Q: What does GAM give for Al2In3P2Sb3 in R3m?
A: The lowest optical phonon at the zone centre (negative if imaginary) is 32.67 cm⁻¹.

Task: estimate the r²SCAN result for Ta2YLaO8 in C2.
Answer: lowest optical phonon at the zone centre (negative if imaginary) 107.6 cm⁻¹

Task: estimate the r²SCAN result for InOsMoLi in F-43m.
Answer: lowest optical phonon at the zone centre (negative if imaginary) 150.2 cm⁻¹

Q: What does PBEsol give for Rh4Ta3Hf in Cm (ε_biax = +1.6% in the (001) plane)?
A: The lowest optical phonon at the zone centre (negative if imaginary) is 67.19 cm⁻¹.